{"formula": "tetragonal PbTiO3", "sg": "P4mm", "case": "Er on Ti's site", "xc": "r2SCAN", "remark": "this charge state isn't settled", "dNN(Er–O) at q = +1 [Å]": 2.14, "displacement of Er from the lattice site in charge state +1 [Å]": 0.05}